Simulation summary

Calculations on gaseous HF (name: hydrogen fluoride) with ωB97X-D3(BJ) yield a r(F-H) of 0.922 angstrom.